Calculated properties

2H-YCuO₂ (P6₃/mmc), vanadium replacing Cu, 1 out of 8 / DD-RSH-CAM (remark: doubtful) / calculated maximum bandgap in the neighbourhood of the Fermi energy: 1.911 eV [experimental value: undoped YCuO2 (phase not stated): optical gap 3.5 eV]
Ag1 Se3 Sr1 Y1 (Cmcm), Br_Se (5-fold site), 1 out of 18 / DFT (PBEsol) / calculated maximum bandgap in the neighbourhood of the Fermi energy: 1.280 eV / calculated HOMO-LUMO energy gap ΔEHL: 0.000 eV